Calculated properties

formula & symmetry & theory & frequency ω of the strongest infrared-active mode [cm⁻¹] & highest infrared intensity among the vibrational modes [km/mol] & ΣI_IR [km/mol] & highest infrared-active longitudinal optical mode frequency [cm⁻¹] \\
\hline
antifluorite Rb₂S & - & r2SCAN+rVV10 and r2SCAN & 155 & 430 & 430 & 212 \\
MnO₆Sb₂ & #162 & r2SCAN+U and HSE06 & 523 & 2554 & 5737 & 709 \\
AlGaP₂ & #160 & DFT (r2SCAN) & 442 & 709 & 1659 & 475 \\
B₂BaSe₄ & #9 & r2SCAN+rVV10 and r2SCAN & 773 & 353 & 1801 & 792 \\
1T-PtS₂ & - & r2SCAN+rVV10 and r2SCAN & 310 & 408 & 408 & 328 \\
FeS₅Th₂ & #15 & r2SCAN and HSE06 & 179 & 1086 & 4903 & 353 \\
Zn3InGaO6 & R3m & DFT (r2SCAN) & 350 & 1647 & 6121 & 639 \\
GeO₅Sc₂ & #15 & DFT (r2SCAN) & 597 & 1262 & 7288 & 870 \\
Hf3ZrS8 & R-3m & r2SCAN+rVV10 and r2SCAN & 154 & 6452 & 8051 & 334 \\
F₃Y & #165 & DFT (r2SCAN) & 203 & 281 & 1295 & 503 \\
BFe₂O₁₂P₃ & #176 & r2SCAN+U and HSE06 & 1060 & 3883 & 19243 & 1464 \\
Ba₂MoO₈W & #82 & DFT (r2SCAN) & 813 & 4043 & 7388 & 907 \\
Sr2SmNbO6 & P21/c & DFT (r2SCAN) & 313 & 1247 & 12605 & 690 \\
CoO₆SbZr & #102 & r2SCAN+U and HSE06 & 380 & 2699 & 11031 & 785 \\
F₆FeGa & #148 & r2SCAN+U and HSE06 & 534 & 985 & 2795 & 669 \\
Mg₅STe₄ & #156 & r2SCAN+rVV10 and r2SCAN & 255 & 1231 & 2985 & 389 \\